Calculated properties

- cubic Y2O3 in Ia-3, interstitial H, net spin 1 μB at charge 0 and 0 μB at charge -1, in a metastable form at charge 0: HSE06 + one-dimensional multiphonon theory (remark: one charge is never the lowest (negative U); such values missed their lab check badly, and real capture can be far faster) direct NMP electron capture cross section, 300 K, charge state 0 4.4e-24 cm², direct NMP electron capture cross section, 450 K, charge state 0 3.2e-22 cm², electron capture coefficient C_n at 300 K by direct multiphonon capture, initial charge state 0 7.1e-17 cm³/s, thermal activation energy of σ_n near 300 K, electron capture at q = 0 0.25 eV
- ZrF4 (β polymorph), (-111) surface, reaction Zr(C2H5)4* → Zr vacancy + Zr(C2H5)4(g) at a top Zr atom (originally bonded to 6 F), 1.80 nm^2 surface supercell: ωB97M-V//r2SCAN+rVV10 (remark: not checked against measurements) desorption energy (E_des) of the etch product 1.44 eV
- near-interfacial P atom occupying one C site in a stack of SiO2 on the polar planes of 4H-SiC, interface 1: SiO2 on Si-face 4H-SiC(0001), depth in SiC: 1.2 Å, nearest neighbors of site: 4 Si: TASK (remark: one site in one model; shallow levels aren't counted) energetically favored charge state across the whole 4H-SiC bandgap 1 e
- polar orthorhombic (Pca21) Hf0.25Zr0.75O2 with Si on 3.12% of the cation sites, stress-free, one quasi-random Zr24Hf7SiO64 cell: DFT (LDA) mean static k value at fixed strain 24.6, ε_11^S (static, a = long axis) 20.8, κ along b (static, fixed strain) 26.9, static dielectric constant parallel to the polarization axis c at constant strain 26.1
- amorphous SiO2 surface carrying 4.1 × 10¹⁴ OH/cm², loss peak (mostly the antisymmetric deformation of CH3 bonded to N) in the infrared difference spectrum (after less before, reacting groups only, field normal to the surface, 20 cm-1 line width) of the step O-H* + (O)2Hf(NEtMe)2* → (O)3Hf(NEtMe)* + HNEtMe (earlier: Hf(NEtMe)4 binds at O-H and loses NEtMe as HNEtMe, then the grafted group loses NEtMe as HNEtMe to another O-H), supercell cross-section 1.5 nm²: r2SCAN+rVV10 (remark: not checked against measurements; one small patch, and a learned potential made the glass; the product may have lower forms) IR intensity loss per cell (equivalent single line of the same peak height) 4.8 km/mol
- alpha-Al2O3 in R-3c, Ta on Al's site, net spin 0 μB at charge +2 and 1 μB at charge +1: HISS (remark: the carrier changes its orbital on the way; such barriers missed their lab check, and real ones can be far lower) Marcus barrier for electron capture in charge state +2 2.02 eV
- MoO2Cl2 on hydroxylated SrO-terminated tetragonal SrTiO3(001) with 3.3 μ2-OH (Sr–OH–Sr) and 3.3 lattice OH per nm², molecular adsorption, coverage 0.83 nm⁻²: r2SCAN+rVV10 (remark: the real surface's reconstruction is left out; the surface is metastable, as it has a lower form; at best metastable, as a reacted form is lower in r2SCAN+rVV10) minimum Cl-Sr distance between adsorbate Cl and surface Sr 2.92 Å, minimum O-Sr distance between adsorbate O and surface Sr 2.61 Å, minimum Mo-O distance between adsorbate Mo and surface O 1.89 Å, largest change in Mo-Cl bond length on adsorption 0.370 Å, largest change in Mo-O bond length on adsorption 0.067 Å
- 4H-SiC in P63mc, Ti on Si's site next to interstitial F, 4H polytype, charge -1, on the Si site with 4 C at 1.89 to 1.90 Å, atom: F with 2 Si at 1.88 Å, 1 Ti at 1.92 Å and 6 C at 2.26 to 2.34 Å, part of the defect: DFT (r2SCAN) ground-state Bader charge of F -0.90 e
- cubic ZrC in Fm-3m, Co solute, element-rich limits at μ_i = μ_i(pure element) or where a vacancy formation energy reaches zero, other compounds neglected: RPBE on r2SCAN geometries (remark: the same calculation in r2SCAN missed its lab check; this route is in doubt) equilibrium activation energy for diffusion by the Zr vacancy mechanism, relative to its most stable site (Zr-rich limit) 9.37 eV, Q (V_Zr mechanism, equilibrium, C-rich, from the most stable site) 7.48 eV
- m-HfO2(001), bare and reconstructed, then with O replaced by 2 Cl at 2.8 per nm², recoil ejection of Hf from the surface, outward normal recoil of Hf (4 Hf-O, 2 Hf-Cl surface bonds, depth 3.39 Å below the top atom), cell area 1.06 nm², 0 K: r2SCAN molecular dynamics (remark: not checked against measurements) estimated outward kinetic energy E_k retained by HfCl2O after ejection by a recoil of 16.03 eV 1.02 eV, estimated outward kinetic energy E_k retained by HfCl2O after ejection by a recoil of 17.09 eV 1.96 eV, estimated outward kinetic energy E_k retained by HfCl2O after ejection by a recoil of 20.19 eV 5.35 eV, estimated outward kinetic energy E_k retained by HfCl2O after ejection by a recoil of 33.65 eV 16.51 eV
- gaseous Si(nPr)(OMe)3, name: trimethoxy(propyl)silane: binary-encounter-Bethe (BEB) theory on G0W0 levels//ωB97X-D3(BJ) (remark: not checked against measurements) total electron impact ionisation cross-section at 12 eV 0.401 Å², total electron impact ionisation cross-section at 15 eV 2.62 Å², total electron impact ionisation cross-section at 20 eV 8.14 Å², total electron impact ionisation cross-section at 30 eV 16.7 Å², total electron impact ionisation cross-section at 50 eV 24.0 Å², total electron impact ionisation cross-section at 70 eV 25.9 Å²
- gaseous BeMe2, name: dimethylberyllium: G0W0@ωB97X-D3(BJ)//ωB97X-D3(BJ) (remark: not checked against measurements) binding energy of occupied level 2, counted from the highest, with levels of like energy grouped 11.7 eV, binding energy of occupied level 3, counted from the highest, with levels of like energy grouped 13.8 eV, binding energy of occupied level 4, counted from the highest, with levels of like energy grouped 21.9 eV
- polar orthorhombic (Pca21) ZrO2 with Y on 6.25% of the cation sites and V on 6.25% of the cation sites, at zero stress, single quasirandom Zr28Y2V2O64 supercell without domain walls, tensor axes: 1 long axis, 3 along P (P = 0 in fluorite): DFT (r2SCAN) (remark: not checked against measurements; the polar phase is strongly distorted; functionals disagree widely) effective thin-film piezoelectric constant d33,f, clamped in plane, along c -6.28 pm/V
- ZnF2 surface with (101) orientation, reaction Zn* + F* + CH4(g) → Zn(CH3)* + HF(g) at a top Zn atom (originally bonded to 5 F), 1.32 nm^2 surface supercell: ωB97M-V//r2SCAN+rVV10 (remark: not checked against measurements) reaction energy ΔE for taking up the ligand 2.03 eV
- oxidative addition CuI(g) + CH3OH(g) → CuH(CH3O)I(g): ωB97X-D3(BJ) Hirshfeld charge q_Cu in reactant 1 0.36 e, d(O–H) of the reacting bond in the second reactant 0.96 Å, Mayer bond order of the second reactant's reacting oxygen–hydrogen bond 0.98, Hirshfeld (stockholder) charge of oxygen in the second reactant -0.26 e
- F⁻ attack on a MoO2(OH)-OMoO2OH cluster representing MoO3 with Mo–O bond rupture in aqueous medium, 2 extra explicit H2O, [etchant] = 1 M, incoming ligand coordinates to the metal first: PBE0-D3(BJ)/SMD//B3LYP-D4 (remark: this method missed its lab check; the metal has fewer neighbors than in many solids, so may react far more easily than its film; the metal may hold too few waters; ωB97M-V's barriers on metals are below measured ones; forms with a further bridge, which can be much lower, were left out) effective activation Gibbs energy at 25 °C (maximum rise above the lowest preceding minimum, reactants included) 27.8 kJ mol⁻¹, decadic logarithm of the Eyring–Polanyi rate per bond in s⁻¹ at 25 °C with etchant at 1 mol dm⁻³ 7.9
- (Al, Nb) co-doped Ruddlesden-Popper Sr5Ti4O13 (1 Al and 1 Nb on Ti sites per 2 formula units), lowest-energy arrangement found, stress-free, space group C2, axes of the ideal Ruddlesden-Popper cell with a ≤ b: r2SCAN+rVV10 (remark: not checked against measurements) a-axis lattice constant 3.888 Å, b 3.888 Å, c-axis lattice constant 35.929 Å, cell volume divided by the number of formula units 271.59 Å3, average inter-octahedral bond angle at the shared anions 178.0 degrees
- breaking of the silicon-silicon bond in SiH2(SiH3)-SiH3 (a molecular model of silicon) by the OH⁻ ion in water, 1 M etchant, no further explicit water, associative path: ωB97M-V/C-PCM//B3LYP-D4 (remark: this method missed its lab check; with so few waters the barrier may be far off) effective activation Gibbs energy at 25 °C (maximum rise above the lowest preceding minimum, reactants included) 22.6 kJ mol⁻¹, decadic logarithm of the Eyring–Polanyi rate per bond in s⁻¹ at 25 °C with etchant at 1 mol dm⁻³ 8.8
- wz-CdSe (P6_3mc) with 2.78% Ga substitution on the Cd sublattice, 4.9×10²⁰ cm⁻³, neutral dopants in a periodic supercell, lattice constants fixed at the undoped r2SCAN+rVV10 values, without SOC: DFT (r2SCAN) (remark: not checked against measurements) relative band velocity at E_F (doped/undoped, with the dopant-array band-folding correction) 0.95, spectral weight of the unfolded band at the Fermi surface 78 %, fraction of the band's weight on gallium at the Fermi surface 10 %, Fermi-surface band character from the original atom on the dopant site, before substitution 1.3 %
- a-Ga2O3, O atom (bonded to 3 Ga; 3.82 Å from the defect) at an O vacancy (charge +2; the missing O was bonded to 3 Ga; nearest metals Ga at 2.4 Å, Ga at 2.7 Å, Ga at 2.8 Å, Ga at 3.0 Å and Ga at 3.0 Å): LAK on r2SCAN geometries (remark: such values missed their lab check; a learned potential made the glass) nuclear quadrupole coupling constant C_Q of ¹⁷O 5.54 MHz
- cubic AlRu in Pm-3m, tensile axis ∥ [210], all other σ_ij = 0: DFT (r2SCAN) (remark: past the first instability in r2SCAN) true tensile stress σ at ε = 22.5% 21.6 GPa
- iron on the gallium site with added hydrogen near the interface of a-HfO2 on a-InGaZnO4, in the amorphous InGaZnO4, 2.9 Å away from interface 1: DFT (r2SCAN) (remark: one site in one model; shallow levels aren't counted) most stable defect charge state with the Fermi energy at the amorphous InGaZnO4 valence-band edge 2 e, stable defect charge for the Fermi level at the bottom of the conduction band of amorphous InGaZnO4 1 e
- BaZrO3-based perovskite alloy with 1 Ga on the Zr sublattice and 1 F on the O sublattice per 8 formula units, minimum-energy configuration among those sampled, fully optimized, P1 symmetry, a ≤ b ≤ c in pseudocubic notation: DFT-PBEsol (remark: the same calculation in PBEsol on the r2SCAN+rVV10 structure missed its lab check; its symmetry isn't settled) clamped-ion permittivity ε_∞,a 4.83, electronic dielectric constant ε_∞ along b 4.83, optical permittivity ε_∞ along c 4.78
- gas-phase dissociative electron attachment e⁻ + ScCl2(OtBu) → ScCl2⁻ + OtBu: r2SCAN-D4//ωB97X-D3(BJ) (remark: not checked against measurements) thermodynamic threshold energy at 0 K 3.68 eV